Calculated properties

Within ωB97X-D3(BJ), gaseous TiClI (name: chloroiodotitanium) is found to have a stockholder (Hirshfeld) charge on Ti of 0.45 e, a stockholder (Hirshfeld) charge on Cl of -0.25 e, a stockholder (Hirshfeld) charge on I of -0.20 e, a Hirshfeld ρs(Ti) of 1.97, a Hirshfeld ρs(Cl) of 0.02 and a Hirshfeld ρs(I) of 0.01. Within DFT (PBEsol), the band of the bend of NH bonded to two Si (the 2nd highest in wavenumber of 3 such; one mode per cell) at the reacting site after the step N-H* + SiMe2(NMe2)2 → N-SiMe2(NMe2)* + HNMe2 on β-Si3N4(0001) with 6.0 NH2/nm² and 6.0 NH/nm² (1.5 nm² surface cell) (remark: not checked against measurements; the product may have lower forms) is found to have an IR intensity per cell with the field normal to the surface of 0.2 km/mol. Within harmonic transition-state theory on RPBE//rev-vdW-DF2, the loss of one O atom from adsorbed MoOF2 to the Mo(110) surface, leaving MoF2* and O* (remark: the saddle has no imaginary mode on a rigid slab; the barrier may be too low, as DFT didn't follow the whole path) is found to have a log10 kf(200 °C) in s⁻¹ of 10.0, a log10 kf(300 °C) in s⁻¹ of 10.4, a log10 kf(400 °C) in s⁻¹ of 10.7 and a lg(k_rev/s⁻¹) at 300 °C, site-normalised, unit coverages of 5.6. The reaction Si2H6(g) + H* → SiH3* + SiH4(g) (exchange with a surface group; the molecule's Si atom gives one of its own H atoms to the leaving group, and takes the surface's) at a surface Si atom on H-terminated Si(001)-(2×1) with one subsurface C atom directly below the reaction site (2.36 nm² supercell) was studied in rev-vdW-DF2//r2SCAN+rVV10 (remark: not checked against measurements), where its reactant adsorption energy (negative if bound) equals -0.32 eV, its reaction energy after desorption of the gaseous product, relative to the separated reactants equals -0.19 eV, its reaction energy to the adsorbed product state, referenced to the separated reactants, before desorption equals -0.34 eV and its E_des of the gaseous product equals 0.15 eV.